K2CuO2 (110) (No. 139), 10.9 Å film by r²SCAN (remark: doubtful: the gap is so narrow that the bands may be crossed or inverted) -> calculated band gap 0.11 eV